HSE06 hybrid DFT gives the trigonal CdSb<sub>2</sub>(0001) surface (space group P-3m1) (thickness t = 5.5 Å) (remark: doubtful) a work function of 4.00 eV.
N12 predicts that the (010) surface of Pd4Ni2Ge2Si (space group Amm2) (16.3 Å film) has a work function of 4.28 eV.
SG4 predicts that the tetragonal AgCu<sub>3</sub>(100) surface (space group P4/nmm) (thickness t = 4.1 Å) has a work function of 4.17 eV.
optB88-vdW gives the orthorhombic NbPdSi(010) surface (space group Pnma) (thickness t = 5.6 Å) a work function of 4.67 eV.
r²SCAN+SOC gives the hexagonal MgGa<sub>2</sub>(0001) surface (space group P6<sub>3</sub>/mmc) (thickness t = 3.4 Å) a work function of 4.27 eV.
vdW-DF-cx predicts that a (110) slab of NbMo (around 9 angstroms thick, outermost niobium swapped out for tungsten) has a work function of 4.73 eV.
r2SCAN meta-GGA gives the monoclinic Ca<sub>2</sub>Rh<sub>2</sub>Sb(100) surface (space group C2/c) (thickness t = 14.4 Å) a work function of 3.30 eV.
HSE06 hybrid DFT gives the (10-10) surface of Hf3Ir2RhAl3 (space group P-62m) (6.2 Å film) a work function of 3.67 eV.
SG4 predicts that the monoclinic Mg<sub>3</sub>Y<sub>4</sub>Ru<sub>2</sub>(110) surface (space group P2/m) (thickness t = 6.8 Å) has a work function of 2.91 eV.
r2SCAN meta-GGA predicts that a (100) slab of SrAg<sub>2</sub>GaSi (roughly 9 angstroms thick, using the ordered phase's crystallographic axes, outermost silver atoms replaced by zinc) has a work function of 3.65 eV.
r2SCAN meta-GGA gives the orthorhombic Mn<sub>5</sub>FeCo<sub>6</sub>(010) surface (space group Cmmm) (thickness t = 6.0 Å) a work function of 4.42 eV.
TM predicts that the orthorhombic TiTaMo<sub>2</sub>(001) surface (space group Cmcm) (thickness t = 9.0 Å) has a work function of 4.68 eV.
r²SCAN+SOC predicts that the (010) surface of AgAuCuSn (space group P21/m) (9.0 Å film) has a work function of 4.54 eV.
r2SCAN meta-GGA gives the (11-20) surface of In2PAs (space group P-6m2) (3.9 Å film) a work function of 5.60 eV.
r²SCAN+rVV10 predicts that the rhombohedral CoCu<sub>2</sub>Al<sub>4</sub>(11-20) surface (space group R-3m) (thickness t = 5.5 Å) has a work function of 4.30 eV.
DFT-LDA predicts that the orthorhombic In<sub>2</sub>Se(001) surface (space group Cmcm) (thickness t = 6.0 Å) (remark: doubtful) has a work function of 3.70 eV.
DFT (PBEsol) gives the orthorhombic CaMg<sub>5</sub>Ag<sub>2</sub>(100) surface (space group Immm) (thickness t = 7.2 Å) a work function of 3.42 eV.
DFT (PBEsol) gives the rhombohedral Ba<sub>2</sub>SrZn<sub>2</sub>Ga<sub>2</sub>(11-20) surface (space group R-3m) (thickness t = 6.7 Å) a work function of 2.89 eV.
HSE06 hybrid DFT gives a (11-20) slab of SrCu<sub>3</sub> (around 10 angstroms thick, outermost copper swapped out for gold) a work function of 3.27 eV.
vdW-DF-cx predicts that the tetragonal Ca<sub>6</sub>GaAl(100) surface (space group I4/mmm) (thickness t = 10.5 Å) has a work function of 1.98 eV.
WC predicts that a (110) film of TaNbWMo (about 9 Å thick) has a work function of 4.91 eV.
HISS gives the orthorhombic HfCo<sub>6</sub>Ga<sub>5</sub>(010) surface (space group Cmmm) (thickness t = 18.3 Å) (remark: doubtful) a work function of 4.48 eV.
r²SCAN+rVV10 predicts that the (10-10) surface of Fe2Co2PtNi (space group P-3m1) (14.0 Å film) has a work function of 4.26 eV.
HSE06 hybrid DFT gives the tetragonal Ta<sub>3</sub>Al<sub>2</sub>(100) surface (space group P4/mbm) (thickness t = 10.4 Å) a work function of 4.27 eV.